First-principles data

According to HSE06, TlCuCdSiS4 [P31] has a calculated minimum direct band gap of 3.00 eV.

At the HSE06 level, Bi2SbAsO8 [P21] shows a calculated minimum direct band gap of 4.11 eV.

At the HSE06 level, KCu2SbSe4 [I-42m] shows a calculated minimum direct band gap of 1.66 eV, a density of 4.68 g cm⁻³ and a formation energy ΔE_cp relative to the most competing phases of 64 meV/atom.

At the HSE06 level, WMoGe2As2 [Cm] shows a calculated minimum direct band gap of 0.37 eV, a density of 9.60 g cm⁻³ and a formation energy ΔE_cp relative to the most competing phases of 15 meV/atom.

According to HSE06, CuCdSi3Sb5 [P1] has a calculated minimum direct band gap of 0.81 eV.

According to HSE06, Sr2OBr2 [Ibam] has a calculated minimum direct band gap of 4.78 eV.

According to HSE06, BeSiB2S6 [C2] has a calculated minimum direct band gap of 3.05 eV.

According to HSE06, CdPtO3 [Pmma] has a calculated minimum direct band gap of 2.83 eV and a density of 9.73 g cm⁻³.